Calculated properties

crystal  symmetry  functional  formation energy [eV per atom]
Ba2F5  Ibam  DFT-r2SCAN  -3.57